Formula & Space group & Theory & V/N [Å3/atom] \\
\hline
Ag1 Zn4 & C2/m & MACE-MPA-0 (machine-learned potential) & 15.4 \\
Ag1 Au1 Cu4 Y6 & I4/mmm & r²SCAN+SOC & 21.6 \\
ScFeO3 & Pnma & MACE-MPA-0 (machine-learned potential) & 10.8 \\
Ag1 Cl4 Cs2 Li1 & P4mm & HSE06 & 30.9 \\